First-principles data

When an O atom (bonded to 1 H at 0.98 Å, 1 Zn at 2.00 Å and 2 In at 2.11 to 2.50 Å; bonded to the added H; 6.6 Å into the amorphous In3GaZn2O8 from the other interface) at W on In's site with added H (charge +4; 7.1 Å into the amorphous In3GaZn2O8 from the interface) in a stack of amorphous Al₂O₃/amorphous In₃GaZn₂O₈ heterostructure is calculated with r²SCAN ΔSCF on HSE06 geometries (remark: atoms' shifts narrowly missed their lab check; one small model of the interface; includes a wider rearrangement of the stack), the XPS binding-energy shift of O 1s from the same atom's defect-free value is 2.97 eV.

When an O atom (in BHO; bonded to H and B; accepting an H bond from O, donating an H bond to O) of the adsorbed product of the step O-H* + O-B(OH)2* → (O)2B(OH)* + H2O (earlier: BCl3 binds at O-H and loses Cl as HCl, then H2O replaces the grafted group's Cl with OH, releasing HCl (twice)) on am-SiO₂ with a surface OH concentration of 4.1 per nm² (areal coverage of 0.69 per square nanometer) is calculated with HSE06 ΔSCF on r²SCAN+rVV10 geometries (remark: not checked against measurements; one small patch, and a learned potential made the glass; the surface is metastable, as it has a lower form; the product may have lower forms), the O 1s BE shift from O with 2 bonded H neighbors in H₂O vapor is -1.04 eV.

We ran PBEsol ΔSCF on HSE06 geometries on an O atom (bonded to 1 C at 1.41 Å and 1 Si at 1.64 Å with an angle of 133°; bonded to the added C; 0.3 Å into the amorphous SiO2 from the interface) at C on Si's site (charge 0; 0.9 Å into the 4H-SiC from the interface) in a stack of nitrided SiO2 on 4H-SiC(11-20) (remark: atoms' shifts narrowly missed their lab check; one small model of the interface) and found that its O 1s chemical shift from the average binding energy in the bulk-like region of the amorphous SiO₂ in the absence of the defect is -0.34 eV, its oxygen 1s chemical shift excluding final-state screening, referred to the average photoemission line inside the amorphous SiO₂ film without the defect is 0.40 eV and its O 1s final-state shift, referenced to the mean peak position in the interior of the pristine amorphous SiO₂ is -0.74 eV.

We ran r²SCAN ΔSCF on HSE06 geometries on an O atom (bonded to 3 Al at 1.78 to 2.08 Å; 1.9 Å from the defect's centre; 2.5 Å into the amorphous Al2O3 from the interface at the C face (000-1) of 4H-SiC) at an O vacancy (charge +2; 2.1 Å into the amorphous Al2O3 from the interface at the C face (000-1) of 4H-SiC) in a stack of 4H-SiC(0001)/Al₂O₃ interface structure (remark: atoms' shifts narrowly missed their lab check; one small model of the interface; includes a wider rearrangement of the stack) and found that its XPS binding-energy shift of O 1s from the same atom's defect-free value is 0.95 eV.

We ran r²SCAN ΔSCF on Cl on O's site next to Mg on Zr's site in monoclinic ZrO2 in P21/c (charge +3, on the O site with 3 Zr at 2.05 to 2.16 Å, atom: O with 1 Cl at 1.65 Å, 1 Mg at 2.18 Å and 2 Zr at 2.28 to 2.72 Å, 1.7 Å from the defect) (remark: such values missed their lab check; less sure, as charge may have moved towards the hole) and found that its O 1s BE shift referenced to the same crystallographic site in the pristine host is 3.06 eV, its O 1s core-level binding energy shift relative to the average over O sites in the perfect crystal is 2.84 eV and its final-state term of the O 1s CLS (referenced to the equivalent site in the defect-free bulk) is -0.25 eV.

We ran r²SCAN ΔSCF on the N_O–F_O pair in hexagonal lanthanum(III) oxide (charge -2, on the O site with 6 La at 2.73 Å and the O site with 4 La at 2.37 to 2.45 Å, atom: O with 4 La at 2.34 to 2.47 Å, 4.0 Å from the defect) (remark: such values missed their lab check) and found that its O 1s BE shift referenced to the same crystallographic site in the pristine host is -0.32 eV, its O 1s core-level binding energy shift relative to the average over O sites in the perfect crystal is -0.19 eV, its O 1s BE shift due to initial-state effects, relative to the same lattice site in the pristine bulk is -0.24 eV and its final-state term of the O 1s CLS (referenced to the equivalent site in the defect-free bulk) is -0.08 eV.

When an O atom (neighbours Ga at 1.87 Å (which has 5 O), In at 2.22 Å (6 O), In at 2.24 Å (5 O), In at 2.28 Å (5 O); 2.54 Å from the defect) at interstitial H (charge -1; as H on metal; nearest metals In at 1.8 Å, Ga at 2.4 Å, Ga at 2.9 Å, In at 2.9 Å and Zn at 3.0 Å) in non-crystalline In–Ga–Zn oxide with [In]:[Ga]:[Zn] = 3:2:1 is calculated with LAK ΔSCF on r²SCAN geometries (remark: not checked against measurements; a learned potential made the glass; usually not the lowest form at this charge; without the cell's charged background, about 0.2 eV higher per unit of positive charge), the ΔEB(O 1s) with respect to the pristine-film O average is 0.19 eV.

We ran PBEsol ΔSCF on r²SCAN+rVV10 geometries on an O atom (in C4FeO4; bonded to C; 2.7 Å above the adsorbate-free surface's top heavy atom; one of 2 alike) of the adsorbed product of the step Fe(CO)5 → Fe(CO)4* + CO on hydroxylated α-Al₂O₃(0001) termination with 15.3 μ-OH/nm² (areal coverage of 0.73 per square nanometer) (remark: not checked against measurements; the product may have lower forms; less sure, as electrons probably drifted into a level that the hole pulls down) and found that its core-level O 1s binding-energy shift relative to O bonded to C in gaseous Fe(CO)₅, a mean over 5 such atoms is -2.19 eV.